Calculations on a substitutional Ir impurity at the Ga site (Ir_Ga) in wurtzite gallium(III) nitride (space group P6_3mc, hexagonal) (charge -1, spin 3/2, about C3v symmetry, nucleus: Ga with 4 N at 1.95 Å, 5.25 Å from the atom with the most spin) with PBEsol on HSE06 geometries yield an e²qQ/h for ⁶⁹Ga of -0.78 MHz and a Voronoi atomic spin population ρ of 0.004 electrons.